Compound; Symmetry; Method; Result
Hf2ZrN2; R-3m; r2SCAN; "density 11.26 g/cm³; energy above competing phases 2 meV/atom; cohesive energy 7.25 eV/atom; states at Fermi level 0.27 per eV per atom"
Cu5Si2; C2/m; r2SCAN; "density 7.57 g/cm³; energy above competing phases 68 meV/atom; cohesive energy 4.12 eV/atom; states at Fermi level 0.31 per eV per atom"
InGe2Sb; I-42d; r²SCAN+rVV10; "density 5.51 g/cm³; energy above competing phases 177 meV/atom; cohesive energy 3.31 eV/atom; states at Fermi level 0.01 per eV per atom"
Ge3Se4; P212121; r²SCAN+rVV10; "density 4.89 g/cm³; energy above competing phases 85 meV/atom; cohesive energy 3.47 eV/atom"